First-principles data

Ge(110) with a single hydrogen atom chemisorbed on each first-layer germanium atom, etch step (*Ge)(*GeH)Ge(OH)2 + H2O(g) + H2O(g) → (*Ge)Ge(OH)3 + *GeH2 + H2O(g) (H2O breaking the Ge-Ge chain bond, with a second H2O as the proton's relay; once the site has reacted with 1 H2O), supercell cross-section 1.36 nm² | r²SCAN+rVV10 (remark: the saddle covers only a later part of the step) | Ge-O distance at the transition state (a bond that the reaction forms): 1.84 Å | O-H distance at the transition state (a bond that the reaction forms): 1.01 Å | Ge-H distance at the transition state (a bond that the reaction forms): 1.93 Å | O-H bond length at the saddle point, shorter of two broken bonds: 1.15 angstrom | O···H distance in the TS, longer of the two bonds that break: 1.63 angstrom | TS bond distance of the Ge–Ge bond cleaved in the reaction: 3.87 angstrom